Calculated properties

heavily doped InP (F-43m) with 3.12% substitution of In by Hg ([Hg] = 6.1×10²⁰ cm⁻³), host at its undoped r2SCAN+rVV10 lattice constants, with regularly spaced neutral dopants / r²SCAN (remark: not checked against measurements) / mean Δa/a_0 (free cell): -0.028 % / dopant lattice expansion coefficient β = (Δa/a)/N: -0.46 Å³ / calculated shift in band-gap energy when only the dopants' lattice strain is included: 0.005 eV
Ta(110) with 0.8 F per nm² on its terrace, etch step *Ta + *F → TaF(g) (the Ta is an adatom, and takes F from the terrace), 1.23 nm² cell / RPBE//r²SCAN+rVV10 (remark: not checked against measurements; a higher saddle may lie on the way) / E_a: 0.75 eV / backward barrier from the adsorbed product state: 0.85 eV